Compound & Space group & Case & Method & Result \\
\hline
Fe3PtMn4 & Pmmm & - & AM05 & density of states N(E) averaged over approximately EF ± 0.2 eV 1.325 states/eV per atom \\
AuNbS3 & P21/m & - & rev-vdW-DF2 & volume per atom 21.1 Å³ per atom \\
RuCu3Al6 & P3m1 & applied [1-100]–[0001] shear of +2.4% & GAM & density of states N(E) averaged over approximately EF ± 0.2 eV 0.217 states/eV per atom; ΔE vs. the undeformed cell 2.010 meV per atom; stress in shear 1.731 GPa \\
Pb4Cu4TeSSe4 & P-1 & +2.4% biaxial strain in the (100) plane & vdW-DF3-opt2 & volume per atom 23.3 Å³ per atom \\
YCo2B2 & Fddd & - & v2-sregTM & density of states N(E) averaged over approximately EF ± 0.2 eV 0.463 states/eV per atom \\
CoPtPdSi3 & P4mm & at a pressure of 5 GPa & PET-OMat-S (machine-learned potential) & volume per atom 12.9 Å³ per atom \\
TiNb3CN3 & P3m1 & [11-20] axis strained uniaxially by -1.2% & PET-MAD-S 1.6 (machine-learned potential) & ΔE vs. the undeformed cell 1.248 meV per atom; σ (uniaxial, tension positive) -2.984 GPa \\
HgZn4SSe4 & I-4m2 & - & PET-OMat-S (machine-learned potential) & heat of formation -0.61 eV per atom \\
Na3TaSe4 & I-42m & lattice fixed to that of Na3TaS4 & SCAN0 & calculated minimum vertical band gap 4.450 eV \\
In5Al3As5Sb3 & R3m & - & DFT-PBEsol & heat of formation -0.16 eV per atom \\
TaRh2 & Cmcm & - & DFT-r2SCAN & density of states N(E) averaged over approximately EF ± 0.2 eV 0.637 states/eV per atom; energy relative to the Pnma phase 34.54 meV per atom \\
Sr6As3P & Cm & - & mTASK & electron effective mass m* 0.43 m0 \\